Calculated properties

- ScTi2B2N2 (space group R-3m): PBE calculated electronic band gap 0.00 eV
- tetragonal lanthanum oxyfluoride: DD-r2SCANH with spin-orbit coupling calculated electronic band gap 7.77 eV
- KCaP (space group P4/nmm): HSEsol calculated electronic band gap 2.42 eV
- CeCo2B6 (space group Immm): PBE calculated electronic band gap 0.00 eV